First-principles data

PBE+D3(BJ) predicts that a niobium dopant on a hafnium site (Nb_Hf) (next to 6 S) in Hf₂S₃Se [P3m1, No. 156] (-1.5% (0001) epitaxial strain, dopant fraction 1/8) (remark: doubtful: the moment doesn't fit the electron count, so bands are partly filled on this k-mesh) has a total spin magnetic moment of the cell of 0.503 μ_B and a maximum site-projected spin moment of 0.280 μ_B.
r2SCAN gives an yttrium dopant on a calcium site (Y_Ca) in insoluble anhydrite (CaSO₄) (x_Y = 25%) a total spin magnetic moment of the cell of 0.976 μ_B and a maximum site-projected spin moment of 0.665 μ_B.
LDA predicts that an oxygen dopant on a chlorine site (O_Cl) (next to 1 Ca and 2 Mg) in CaMgCl₄ [C2/m, No. 12] (1 out of 24) has a total spin magnetic moment of the cell of 1 μ_B and a maximum site-projected spin moment of 0.689 μ_B.
PBEsol gives a cadmium dopant on a gallium site (Cd_Ga) (site 2 of 3) in Ga₃AlO₆ [R3, No. 146] (1 out of 12) a total spin magnetic moment of the cell of 0.999 μ_B and a maximum site-projected spin moment of 0.099 μ_B.
PBEsol predicts that a cadmium dopant on a nickel site (Cd_Ni) in NiO [R-3m, No. 166] (1 out of 14) has a total spin magnetic moment of the cell of 2.003 μ_B and a maximum site-projected spin moment of 1.295 μ_B.
PBE predicts that an aluminum dopant on a germanium site (Al_Ge) (site 1 of 3) in Ge₃Si₃N₈ [Cc, No. 9] (1 out of 6) (remark: doubtful) has a total spin magnetic moment of the cell of 0.494 μ_B and a maximum site-projected spin moment of 0.053 μ_B.
PBE+D3(BJ) gives Bi substituting for Se (site 2 of 2) in WSSe [P-6m2] (1 in 16) (remark: doubtful: the moment doesn't fit the electron count, so bands are partly filled on this k-mesh) a total spin magnetic moment of the cell of 0.750 μ_B and a maximum site-projected spin moment of 0.085 μ_B.
PBE predicts that a vanadium dopant on a molybdenum site in scheelite-type SrMoO₄ [I4₁/a, No. 88] (1 out of 4) has a total spin magnetic moment of the cell of 1 μ_B and a maximum site-projected spin moment of 0.192 μ_B.
PBE+D3(BJ) predicts that As substituting for Se in a sheet of GeSe (under -1% of biaxial strain in its plane, 1 in 16) has a total spin magnetic moment of the cell of 1 μ_B and a maximum site-projected spin moment of 0.512 μ_B.
LAK gives a neutral P vacancy in Au3PS3 [R3c] (28-atom cell) a total spin magnetic moment of the cell of 3 μ_B and a maximum site-projected spin moment of 0.379 μ_B.
PBE+D3(BJ) predicts that Bi substituting for S (site 5 of 6) in Mo4S6SeTe [Pm] (1 in 12) (remark: doubtful: the moment doesn't fit the electron count, so bands are partly filled on this k-mesh) has a total spin magnetic moment of the cell of 0.688 μ_B and a maximum site-projected spin moment of 0.109 μ_B.
optB88-vdW predicts that an antimony dopant on a tungsten site (Sb_W) in MoWS₄ [P-3m1, No. 164] (1 out of 8) (remark: doubtful) has a total spin magnetic moment of the cell of 0.921 μ_B.